DFT results

| formula | theory | remark | S interstitial(cy) migration barrier along [1̄30] [eV] |
|---|---|---|---|
| S diffusion along the Σ5 (001) twist GB in fcc Ir | DFT-r2SCAN | this method missed its lab check; may depend on the cell's width | 1.59 |